Task: estimate the r²SCAN result for CaScZn4 (F-43m).
Answer: bare intraband plasma frequency ħω_p 4.91 eV, lowest volume plasmon energy E_p 12.19 eV, negative of the ratio of the real to the imaginary part of the permittivity at 633 nm 1.5, solar absorptance at zero transmittance 32 %, fraction of daylight transmitted by a 10-nm-thick film 45 % and mean imaginary part of the interband dielectric function from 800 to 2500 nm 42